Calculated properties

We ran SG4 on V5In in Cmmm and found that its density of states N(E) averaged over approximately EF ± 0.4 eV is 0.960 states/eV per atom. We ran HSE06 hybrid DFT on copper(II) metavanadate in P-1 (+1% uniaxial strain parallel to [001]) and found that its volume per atom is 13.2 Å³ per atom. We ran rev-vdW-DF2 on IrSbSe in Pmn21 (remark: doubtful: the gap is so narrow that the bands may be crossed or inverted) and found that its computed direct band gap is 0.854 eV. When Pt3Ni2Ag in P4/mmm is calculated with PBEsol+DMFT, the computed E_gap is 0.00 eV.